Simulation summary

We ran r2SCAN on TbIrGa (Pnma, orthorhombic) and found that its atomic volume is 19.0 A^3/atom.
When Ni7Ga2O10(101) (P1, triclinic) is calculated with r2SCAN+U (remark: may be polar), the surface energy is 1.49 J/m².